beta-Ga2O3 (C2/m), Cu_Ga, charge +1, spin 3/2, on the Ga site with 6 O at a mean 2.00 Å, about Cs symmetry, nucleus: Ga with 4 O at 1.81 to 1.93 Å, 3.48 Å from the atom with the most spin, mean of 2 alike / PBEsol on HSE06 geometries (remark: not a gapped ground state in this method; the isotropic part lacks core polarization) / Fermi contact term for ⁶⁹Ga: -15.1 MHz / ⁶⁹Ga anisotropic hyperfine parameter b (A∥ = a + 2b): 0.50 MHz
wurtzite GaN (P63mc), As on N's site next to a vacancy of N, charge 0, spin 1/2, about Cs symmetry, nucleus: Ga with 4 N at 1.94 to 1.95 Å, 3.2 Å from the atom with the most spin, mean of 2 alike / r2SCAN on HSE06 geometries (remark: the isotropic part lacks core polarization; in a test radical the isotropic part was over 25% off the all-electron value) / Fermi contact term for ⁶⁹Ga: 48.8 MHz / ⁶⁹Ga anisotropic hyperfine parameter b (A∥ = a + 2b): 2.32 MHz
InGaZnO4 (P2/m), Co on Ga's site, Ga and Zn ordered in rows, charge +1, spin 3/2, about Cs symmetry, nucleus: Ga with 5 O at 1.86 to 2.14 Å, 3.32 Å from the atom with the most spin, mean of 2 alike / r2SCAN on HSE06 geometries (remark: the ground state is unsure; the isotropic part lacks core polarization; in a test radical the isotropic part was over 25% off the all-electron value) / Fermi contact term for ⁶⁹Ga: 5.73 MHz / ⁶⁹Ga anisotropic hyperfine parameter b (A∥ = a + 2b): 1.29 MHz
ordered Hf0.5Zr0.5O2 (Pc), Ga_Hf, polar orthorhombic phase, Hf and Zr in alternate (001) planes, charge +1, spin 1, about C1 symmetry, nucleus: Ga with 5 O at 1.90 to 2.04 Å, part of the defect, 2.01 Å from the atom with the most spin / PBEsol on HSE06 geometries (remark: a lower, rearranged state exists; the isotropic part lacks core polarization) / Fermi contact term for ⁶⁹Ga: -44.0 MHz / ⁶⁹Ga anisotropic hyperfine parameter b (A∥ = a + 2b): -0.55 MHz